We ran optB88-vdW//rev-vdW-DF2 on the reaction Ru(Me-amd)2(CO)2* → Ru(CH3NC(CH3)NCH2)(Me-amd)(CO)2* + H* on Ru(0001) (Me-amd: N,N'-dimethylacetamidinate) (remark: this method puts whole depositions too far uphill) and found that its energy change of the surface reaction, each species adsorbed on its own is -1.51 eV.

When an In atom (bonded to 6 O at 2.15 to 2.27 Å) in amorphous oxide with a metal composition of In:Ga:Zn = 2:1:1 (non-defective cell, melt-quench realization 1) is calculated with LAK on r2SCAN geometries (remark: such values missed their lab check, which had only other elements; a learned potential made the glass), the ¹¹⁵In quadrupole coupling C_Q (eQV_zz/h) is -137 MHz.

We ran HSE06 band edges on the r2SCAN+rVV10 line-up on a shorted FeCAP made of (001)-oriented Pca21 HfO2 and (111)-oriented, vanadium-terminated VN electrodes (tFE = 8 cation layers, B1-VN strained to the FE lattice, abrupt monodomain model, P vs. cubic fluorite) (remark: this method missed its lab check) and found that its Schottky barrier for electrons ΦBn (P away from the contact) is 1.95 eV, its electron Schottky barrier height with polarization pointing toward the interface is 2.28 eV, its hole Schottky barrier height with polarization pointing away from the interface is 4.22 eV and its hole injection barrier at the electrode to which the polarization points is 3.89 eV.

When a self-supporting film (orientation (110), thickness 2.27 nm) of tetragonal WSi2 in I4/mmm (10 monolayers, 300 K, transport along [1-10]) is calculated with PBEsol + non-self-consistent spin-orbit coupling on rescaled r2SCAN geometries (remark: not checked against measurements), the width-normalized ballistic conductance at ΔEF = -0.2 eV is 8.78 G₀/nm, the width-normalized ballistic conductance at ΔEF = -0.1 eV is 7.74 G₀/nm, the width-normalized ballistic conductance at ΔEF = +0.1 eV is 9.66 G₀/nm and the width-normalized ballistic conductance at ΔEF = +0.2 eV is 9.58 G₀/nm.

We ran HISS on a threefold-coordinated Ga atom with one dangling bond and three N neighbours, near the interface between HfO2 and GaN(0001) (0.7 Å from the HfO2/Ga-face GaN(0001) interface (interface 1), on the GaN side) (remark: one site in one model; the same calculation in HSE06 failed its lab check on Si and SiC) and found that its +1/0 CTL relative to the GaN VBM is 3.35 eV and its 0/-1 CTL relative to the GaN VBM is 3.85 eV.

We ran HSE06 ΔSCF on r2SCAN+rVV10 geometries on a surface Al atom (bonded to 5 O, and to N of the adsorbate; 1.9 Å below the adsorbate-free surface's top heavy atom) beside intact adsorbed NH3 on Al2O3 (amorphous, 7.2 surface OH per nm²) (surface coverage 0.90 nm⁻²) (remark: one small patch, and a learned potential made the glass; the surface is metastable, as it has a lower form) and found that its Al 2p3/2 binding energy shift relative to the substrate peak is 0.65 eV.

When Ni on Si's site at the Si core of the basal 90° Shockley partial in SiC in P63mc (4H polytype, Burgers vector 1/3⟨1-100⟩, line along ⟨11-20⟩, glide plane (0001), core structure: glide set, with the double-period reconstruction, one defect per 12.3 Å of line) is calculated with DFT (r2SCAN) (remark: this method missed its lab check in Si), the binding energy to the dislocation in charge state -1 (positive = attractive) is 1.95 eV, the binding energy to the dislocation in charge state +1 (positive = attractive) is 2.87 eV and the binding energy to the dislocation in charge state 0 (positive = attractive) is 2.55 eV.

We ran DFT (LDA) on (Ca, Hf) co-doped layered hexagonal AlN with 16.7% Ca and 16.7% Hf on the cation sites, layers held flat (zero stress, one Al32Ca8Hf8N48 special quasirandom structure (SQS)) (remark: not checked against measurements) and found that its cell length a is 3.457 Å and its cell parameter c is 4.335 Å.

When the reaction Ge-H* + BuSH → Ge-SBu* + H2 (BuSH = butanethiol) on Ge(100)-(2×1), with one H on each dimer atom (1.28 nm² cell) is calculated with ωB97M-V//r2SCAN+rVV10 with a CCSD(T) cluster correction (remark: r2SCAN+rVV10 missed its lab check on barriers), the transition-state energy relative to the separated reactants is 1.71 eV.

We ran DFT (LDA) on layered hexagonal (held flat) Al0.75Sc0.25N with Y on 4.17% of the cation sites (stress-free, one quasi-random Al34Sc12Y2N48 cell) (remark: not checked against measurements) and found that its ΔE vs. wurtzite (B4) is 83.3 meV per formula unit.

We ran r2SCAN on r2SCAN+rVV10 geometries on intact adsorbed aniline on bare AlN(10-10) surface (surface coverage 1.08 nm⁻²) and found that its vacuum level (VL) shift due to the adsorbate, referenced to the adsorbate-free surface is -1.19 eV.

We ran rev-vdW-DF2 on r2SCAN+rVV10 geometries on Sc on free-standing graphene with a quadruple vacancy formed by removing one C and its three nearest neighbours (remark: not checked against measurements; a trap on the path costs more to leave; leaving the opening costs more) and found that its through-plane migration barrier across the sheet from the landing site is 0.09 eV.